According to r²SCAN+rVV10, the reaction Si-N + H2O → Si-OH + H-N of one molecule with one Si-N bond in silicon-rich hydrogenated amorphous silicon nitride (SiN:H) with 13% H (modelled as Si52N56H16) (at one 1.71 Å bond picked as typical, with the attacked Si bonded to 4 N, and the leaving N to 3 Si at angles of 105° and 117° to the bond) (remark: this method missed its lab check on reaction energies; the glass is a bond-switching model; other bonds change too; the attacked bond doesn't fully break) has a Gibbs free energy of reaction at 25 °C with each gas at 1 bar of 0.83 eV, a Gibbs free energy of reaction at 400 °C with each gas at 1 bar of 1.49 eV and a Gibbs free energy of reaction at 900 °C with each gas at 1 bar of 2.34 eV.